Computed values

r²SCAN+rVV10 gives initially bare Ni(111), after adsorbing 14.4 H per nm² (0.62 nm² cell) a mean atoms-in-molecules (AIM) charge on added H attached to 3 Ni in an fcc hollow of -0.25 e and a mean hydrogen–nickel bond length for added hydrogen bound to 3 nickel atoms in a face-centered cubic hollow site of 1.670 Å.

r²SCAN+rVV10 predicts that hydroxylated rutile SnO2(110), with 4.7 terminal OH and 4.7 bridging OH per nm², after adsorbing 1.6 HCl per nm² (1.29 nm² cell) (remark: sensitive to the slab's thickness) has a mean Bader charge of added Cl bonded to 1 Sn of -0.65 e and a mean length of the Cl-Sn bonds formed by added Cl with Sn coordination number 1 of 2.454 Å.

r²SCAN+rVV10 gives AlN(10-10), with one OH on each top Al and one H on each top N, after replacing 6.5 OH per nm² by F (periodic surface cell, 0.93 nm² in area) (remark: the starting surface has a lower form) a mean Bader charge of added F bonded to 1 Al of -0.88 e and a mean length of the F-Al bonds formed by added F with Al coordination number 1 of 1.663 Å.

r²SCAN+rVV10 predicts that hydroxylated wurtzite ZnO(0001), with 5.6 bridging OH per nm², after replacing 1.8 OH per nm² by F (1.08 nm² cell) (remark: the polar slab has an unscreened field) has a mean Bader charge of added F bonded to 3 Zn of -0.80 e and a mean length of the F-Zn bonds formed by added F with Zn coordination number 3 of 2.189 Å.

r²SCAN+rVV10 gives H-terminated Si(110) (one H per top Si atom) with 9.6 H per nm² additionally adsorbed (periodic surface cell, 1.25 nm² in area) (remark: a rebuilt layer, which a real surface needn't reach) a mean Bader charge of added H bonded to 1 Si of -0.67 e and a mean length of the H-Si bonds formed by added H with Si coordination number 1 of 1.488 Å.

r²SCAN+rVV10 gives initially clean diamond(100)-(2×1) with symmetric dimers after adsorption of 7.9 F atoms per nm² (periodic surface cell, 1.01 nm² in area) (remark: r2SCAN+rVV10's magnetism here may be an artefact) a mean Bader charge of added F bonded to 1 C of -0.66 e and a mean length of the F-C bonds formed by added F with C coordination number 1 of 1.359 Å.

r²SCAN+rVV10 predicts that hydroxylated β-Ga2O3(010) (terminal OH: 5.8 nm⁻², bridging OH: 5.8 nm⁻²) after 11.6 OH → Br substitutions per nm² (periodic surface cell, 1.37 nm² in area) (remark: a rebuilt layer, which a real surface needn't reach) has a mean Bader charge of added Br bonded to 1 Ga of -0.49 e and a mean length of the Br-Ga bonds formed by added Br with Ga coordination number 1 of 2.283 Å.

r²SCAN+rVV10 gives H-adsorbed a-InGaZnO4 (surface density 15.5 H nm⁻², no preadsorbed species) (periodic surface cell, 1.16 nm² in area) (remark: a rebuilt layer, which a real surface needn't reach; electrons probably enter the slab's conduction band, so it's sensitive to the cell and method; one patch of a glass that a learned potential made) a mean Bader charge of added H bonded to 1 O of 0.61 e and a mean length of the H-O bonds formed by added H with O coordination number 1 of 0.985 Å.

r²SCAN+rVV10 predicts that Rh(111) slab, initially bare, with H surface coverage of 4.0 atoms per square nanometre (periodic surface cell, 0.75 nm² in area) (remark: r2SCAN+rVV10's magnetism here may be an artefact) has a mean atoms-in-molecules (AIM) charge on added H attached to 3 Rh in an fcc hollow of -0.18 e and a mean hydrogen–rhodium bond length for added hydrogen bound to 3 rhodium atoms in a face-centered cubic hollow site of 1.842 Å.

r²SCAN+rVV10 predicts that hydroxylated bixbyite Y2O3(111) (3.1 bridging OH nm⁻²) after exchange of 3.1 OH nm⁻² for Cl (periodic surface cell, 1.94 nm² in area) has a mean Bader charge of added Cl bonded to 3 Y of -0.79 e and a mean length of the Cl-Y bonds formed by added Cl with Y coordination number 3 of 2.840 Å.

r²SCAN+rVV10 predicts that HCl/β-Si3N4(10-10) (6.8 molecules nm⁻² adsorbed on the clean surface) (periodic surface cell, 1.32 nm² in area) (remark: a rebuilt layer, which a real surface needn't reach) has a mean Bader charge of added Cl bonded to 1 Si of -0.78 e and a mean length of the Cl-Si bonds formed by added Cl with Si coordination number 1 of 2.058 Å.

r²SCAN+rVV10 gives Ru(0001) slab, initially bare, with S surface coverage of 11.9 atoms per square nanometre (periodic surface cell, 0.76 nm² in area) (remark: a rebuilt layer, which a real surface needn't reach) a mean Bader charge of added S bonded to 3 Ru of -0.39 e and a mean length of the S-Ru bonds formed by added S with Ru coordination number 3 of 2.294 Å.

r²SCAN+rVV10 predicts that initially bare α-quartz SiO2(0001), closed by siloxane bridges, after adsorbing 4.9 HBr per nm² (1.44 nm² cell) (remark: a rebuilt layer, which a real surface needn't reach) has a mean Bader charge of added H bonded to 1 O of 0.62 e and a mean length of the H-O bonds formed by added H with O coordination number 1 of 0.966 Å.

r²SCAN+rVV10 gives W(110) slab, initially bare, with F surface coverage of 10.6 atoms per square nanometre (periodic surface cell, 0.85 nm² in area) a mean Bader charge of added F bonded to 2 W of -0.70 e and a mean length of the F-W bonds formed by added F with W coordination number 2 of 2.102 Å.

r²SCAN+rVV10 predicts that Al(110) slab, initially bare, with Br surface coverage of 2.2 atoms per square nanometre (periodic surface cell, 0.90 nm² in area) has a mean Bader charge of added Br bonded to 1 Al of -0.79 e and a mean length of the Br-Al bonds formed by added Br with Al coordination number 1 of 2.305 Å.

r²SCAN+rVV10 gives OH-terminated amorphous HfO2 (6.7 nm⁻² initially) after OH-to-Br exchange of 0.8 nm⁻² (periodic surface cell, 1.20 nm² in area) (remark: one patch of a glass that a learned potential made) a mean Bader charge of added Br bonded to 1 Hf of -0.71 e and a mean length of the Br-Hf bonds formed by added Br with Hf coordination number 1 of 2.687 Å.

r²SCAN+rVV10 gives Br-covered NiAl(110) at a coverage of 17.3 Br atoms/nm², starting from the clean surface (periodic surface cell, 0.92 nm² in area) (remark: a rebuilt layer, which a real surface needn't reach) a mean Bader charge of added Br bonded to 1 Al of -0.77 e and a mean length of the Br-Al bonds formed by added Br with Al coordination number 1 of 2.239 Å.

r²SCAN+rVV10 gives hydroxyl-terminated alpha-Al2O3 (0001) (15.3 bridging OH per nm²) at a HCl coverage of 1.5 per nm² (periodic surface cell, 1.37 nm² in area) a mean Bader charge (added Cl held by hydrogen bonds alone) of -0.72 e.

r²SCAN+rVV10 predicts that hydroxylated monoclinic ZrO2(-111) with 4.5×10¹⁴ bridging OH/cm², after adsorbing 1.5×10¹⁴ HCl/cm² (periodic surface cell, 1.33 nm² in area) (remark: a rebuilt layer, which a real surface needn't reach) has a mean Bader charge of added H bonded to 1 O of 0.64 e and a mean length of the H-O bonds formed by added H with O coordination number 1 of 0.991 Å.

r²SCAN+rVV10 gives initially bare bixbyite In2O3(111), after replacing 1.7 O per nm² by S (1.78 nm² cell) a mean Bader charge of added S bonded to 3 In of -0.91 e and a mean length of the S-In bonds formed by added S with In coordination number 3 of 2.536 Å.

r²SCAN+rVV10 predicts that a rearranged form of bare C54-TiSi2(001), after adsorbing 11.5 H per nm² (periodic surface cell, 1.57 nm² in area) (remark: a rebuilt layer, which a real surface needn't reach) has a mean Bader charge (added H bonded to 1 Si and 1 Ti) of -0.67 e, a mean H-Ti bond length (added H bonded to 1 Si and 1 Ti) of 1.915 Å and a mean H-Si bond length (added H bonded to 1 Si and 1 Ti) of 1.623 Å.

r²SCAN+rVV10 gives Ag(100) slab, initially bare, with Br surface coverage of 9.0 atoms per square nanometre (periodic surface cell, 1.33 nm² in area) (remark: a rebuilt layer, which a real surface needn't reach) a Bader charge averaged over added bromine atoms that each bind 4 Ag and sit over 0.6 Å below one or more of those of -0.45 e and a mean bond length d_Br–Ag of an added Br atom bound to 4 Ag with at least one of them over 0.6 Å higher than itself of 2.827 Å.

r²SCAN+rVV10 predicts that Si0.5Ge0.5(100)-(2×1), with one H on each dimer atom, after adsorbing 4.9 HCl per nm² (1.23 nm² cell) (remark: a rebuilt layer, which a real surface needn't reach; one random arrangement of the alloy) has a mean Bader charge of added H bonded to 1 Si of -0.67 e and a mean length of the H-Si bonds formed by added H with Si coordination number 1 of 1.485 Å.

r²SCAN+rVV10 gives a rearranged form of hydroxylated hexagonal La2O3(0001), with OH, after adsorbing 5.0 HF per nm² (1.20 nm² cell) (remark: a rebuilt layer, which a real surface needn't reach) a Bader charge averaged over added fluorine atoms that each bind 3 La and sit over 0.6 Å below one or more of those of -0.82 e and a mean bond length d_F–La of an added F atom bound to 3 La with at least one of them over 0.6 Å higher than itself of 2.537 Å.

r²SCAN+rVV10 gives initially bare TiN(100) after substitution of 11.2 N/nm² by O (periodic surface cell, 0.71 nm² in area) (remark: the slab may be too thin) a mean Bader charge of added O bonded to 5 Ti of -1.45 e and a mean length of the O-Ti bonds formed by added O with Ti coordination number 5 of 2.183 Å.